Calculated properties

| crystal | symmetry | system | method | remark | result | expt. |
|---|---|---|---|---|---|---|
| Sc6AlN7 | C2/m | - | DFT-LDA | doubtful: it includes the strain energy of another functional's geometry | formation energy -2.15 eV/atom | - |
| Zr2MoAu | P4/mmm | (110) facet, 9.6 Å slab | HSE06 hybrid DFT | - | density of states within about 0.2 eV of the Fermi level 0.585 states/eV per atom | - |
| TaVAl6 | P4/mmm | Ge substituting for Al (next to 8 Al and 4 V), 4.17% Ge | r2SCAN meta-GGA | - | density of states within about 0.4 eV of the Fermi level 0.235 states/eV per atom | - |
| TbAgTe2 | P-421m | (100) surface, 13.9 Å film | DFT (PBEsol) | not the ground state | largest spin moment on one atom 5.816 μB | - |
| Cu2SbTe3 | Cc | Cd substituting for Cu (site 1 of 2), 1 in 12 | r²SCAN+rVV10 | doubtful: it includes the strain energy of another functional's geometry | substitution energy -0.58 eV | - |
| YSc2InN | P4/mmm | - | r2SCAN meta-GGA | doubtful: the cell and its end members may not have kept one structure | energy of mixing from Sc3InN and Y3InN in the Pm-3m structure 29.21 meV/atom | - |
| TaNbIn | I4mm | (100) facet, 8.7 Å slab | optB86b-vdW | doubtful: it includes the strain energy of another functional's geometry | surface energy 2.44 J/m2 | - |
| ordered In0.75Al0.25Sb | Fmm2 | - | HSE06 hybrid DFT | - | calculated band gap 0.75 eV | - |
| Cd4Hg3S6Se | R3m | neutral Cd-site vacancy (site 2 of 4), periodic cell with 42 atoms | PBE0 | doubtful: a hybrid seldom loses a moment, so this one has probably kept a false state from its start | calculated widest gap near the Fermi level 0.831 eV; calculated gap between filled and empty levels 0.000 eV; net spin moment of the cell 0.000 μB; largest spin moment on one atom 0.120 μB | - |
| Li2TlAsI6 | R-3 | (10-10) facet, 8.3 Å slab | PET-MAD-S 1.6 (machine-learned potential) | - | surface energy 0.10 J/m2 | - |
| gold (Au) | R-3m | (0001) facet, 4.8 Å slab | HSE06 hybrid DFT | - | density of states within about 0.2 eV of the Fermi level 0.245 states/eV per atom | - |
| TlMo2O2Cl7 | P-1 | neutral O-site vacancy (site 1 of 2), 24-atom supercell, elemental reference states | DFT (PBEsol) | - | formation energy 3.76 eV | - |
| Tl2MnSnCl6 | R-3 | - | r2SCAN meta-GGA | not the ground state | largest spin moment on one atom 4.537 μB | - |
| Ta2VMo3 | P4/mmm | (101) surface, 9.0 Å film | HISS+SOC | - | calculated band gap 0.00 eV | - |
| BaPtTeO6 | P312 | (11-20) surface, 5.3 Å film | HSE06 hybrid DFT | doubtful: the cells may differ in a second way, such as a distortion that only some of them made, so their differences needn't come from the stated change | electron affinity 5.36 eV | - |
| RuRhAlSi | F-43m | (110) facet, 4.2 Å slab | DFT (PBEsol) | - | surface energy 2.10 J/m2 | - |
| GaSn2Bi | I-42d | (110) facet, 4.5 Å slab | WC | - | density of states within about 0.2 eV of the Fermi level 0.384 states/eV per atom | - |
| Ca4PdIn | C2/c | (001) facet, 11.2 Å slab | rev-vdW-DF2 | - | work function 2.80 eV | - |
| zinc-blende cadmium(II) selenide | F-43m | Hg dopant on a Cd site, 1 of 16 replaced | PBEsol+D3(BJ) | - | calculated widest gap near the Fermi level 0.354 eV; calculated gap between filled and empty levels 0.354 eV | undoped CdSe (sphalerite, F-43m): band gap = 1.7 eV (300 K, direct) |
| RuCuO4 | Pnc2 | - | HISS | - | density of states within about 0.4 eV of the Fermi level 0.323 states/eV per atom | - |
| rutile tungsten(IV) oxide | - | S dopant on an O site, x_S = 6.25% | r²SCAN-L | doubtful: the cells may differ in a second way, such as a distortion that only some of them made, so their differences needn't come from the stated change | density of states within about 0.4 eV of the Fermi level 0.306 states/eV per atom | - |
| Fe3S8 | R-3 | neutral S-site vacancy (3-fold site), periodic cell with 33 atoms | r2SCAN meta-GGA | - | density of states within about 0.4 eV of the Fermi level 0.286 states/eV per atom; spin polarisation near the Fermi level -39.77 %; net spin moment of the cell 5.893 μB; largest spin moment on one atom 0.800 μB | - |
| Cs2LaAgI6 | - | (10-10) film, thickness of about 7 Å, with substitution of the outermost I by Cl | HSEsol | - | calculated smallest direct gap 3.894 eV | - |
| Ag8InGa2 | Cm | - | MACE-MPA-0 (machine-learned potential) | - | volume 18.1 Å³/atom | - |
| Ir5Rh | Amm2 | (110) surface, 5.8 Å film | GAM | - | work function 4.87 eV | - |
| palmierite-type Ba3Nb2O8 | R-3m | In substituting for Nb, 1 in 4 | mBEEF | doubtful: it includes the strain energy of another functional's geometry | substitution energy 10.16 eV | - |
| La2Au | Pnma | - | r2SCAN meta-GGA | - | volume 30.6 Å³/atom | - |
| MnGeCl4 | C2/m | - | DD-r²SCANH | - | calculated widest gap near the Fermi level 4.737 eV; calculated gap between filled and empty levels 4.737 eV; largest spin moment on one atom 4.642 μB | - |
| ordered Ta0.25Nb0.75As0.25P0.75 | Cm | - | HSE06 hybrid DFT | - | density of states within about 0.4 eV of the Fermi level 0.145 states/eV per atom | - |
| NiAl8 | I4/mmm | Si dopant on an Al site (next to 11 Al and 1 Ni), 1 of 24 replaced | WC | - | density of states within about 0.4 eV of the Fermi level 0.390 states/eV per atom | - |
| Sc2PAs | R-3m | (11-20) surface, 7.5 Å film | HSE06 hybrid DFT | doubtful: it includes the strain energy of another functional's geometry | surface energy 1.50 J/m2 | - |
| LaCoPoO6 | P312 | (11-20) surface, 10.4 Å film | r2SCAN meta-GGA | - | surface energy 0.96 J/m2 | - |